Computed values

[r²SCAN+rVV10] (101) surface of α-cristobalite SiO₂ with 4.9 Q³ silanols per nm², reaction O-H* + SiF4 → O-SiF3* + HF (first ligand exchange), in-plane supercell area of 1.63 nm²: highest occupied level of the slab relative to the vacuum level after the reaction and removal of any gaseous product = -8.15 eV, energy of the slab's lowest unoccupied state relative to the vacuum level after reaction and removal of any gas-phase product = -1.64 eV, μ_after − μ_before for the surface in this step (per cell, outward component, without any gaseous product) = -0.01 e Å